{"compound": "CaO3", "space_group": "Aea2", "system": "(100) surface", "method": "band alignment in G0W0 (on r2SCAN's bands)", "remark": "about 0.3 eV more on a face of like energy", "ionisation energy by G0W0 at the most stable face [eV]": 6.77, "electron affinity by G0W0 at the most stable face [eV]": 0.77}
{"compound": "sodium calcium tungsten nitride Na4CaWN4", "space_group": "Cm", "method": "r2SCAN", "energy of formation [eV/atom]": -0.6}
{"compound": "cobalt ruthenium arsenide CoRu3As8", "space_group": "P2/m", "system": "point defect H_i", "method": "r2SCAN", "remark": "in a cell of 24 atoms", "binding energy of one added H atom [eV]": -0.97, "volume that one added H atom takes up [Å³]": 4.1}
{"compound": "Mn-Pd compound MnPd3", "space_group": "P63/mmc", "system": "(0001) facet", "method": "r2SCAN", "work function [eV]": 4.8}